DFT results

Mo2Zn (space group P-3m1) by PET-MAD-S 1.6 (machine-learned potential) -> bulk modulus 206 GPa
In3Al2GaSb6 (space group P31m, trigonal) by DFT-PBEsol -> volume 31.7 Å³ per atom
FeCo5 (space group P-62m, hexagonal), (10-10) slab, 11.1 Å film by DFT (LDA) -> density of states within about 0.2 eV of the Fermi level 1.086 states/eV per atom, spin polarisation near the Fermi level -51.79 %, largest spin moment on one atom 2.462 μB
Pt5NiGe3 (space group Amm2, orthorhombic), (010) slab, 17.3 Å film by DFT-r2SCAN -> density of states within about 0.2 eV of the Fermi level 0.271 states/eV per atom
Sr2Au2Al (space group Fdd2), (100) surface, 8.1 Å film by DFT-HSE06 -> work function 2.90 eV
CaCu2O3 (space group Pmmn, orthorhombic), (100) slab, 4.1 Å film by DFT-HSE06 (remark: doubtful: this k-mesh is coarse for a metal) -> ionization potential 5.28 eV
Ca4Ga2N (space group I41/amd, tetragonal), (110) slab, 8.4 Å film by DFT-HSE06 -> density of states within about 0.2 eV of the Fermi level 0.272 states/eV per atom
Sr2Ga2Ge (space group C2/m, monoclinic) by DFT-PBEsol -> volume 26.3 Å³ per atom
ordered Ga0.6Al0.4P0.6Sb0.4 (space group Imm2, orthorhombic), (100) slab, 4.0 Å film by DFT-PBEsol -> surface energy 0.60 J/m²
MnCoSn4 (space group C2/m, monoclinic), Ni(Co), 1 in 4 by DFT-PBEsol -> substitution energy -0.02 eV
Ta4W2Mo3 (space group P-3m1) by EAM (force field) -> volume 16.7 Å³ per atom
Al2GaS3 (space group C2/m, monoclinic) by PET-OMAD-S+D3(BJ) (machine-learned potential) -> energy of formation -0.83 eV per atom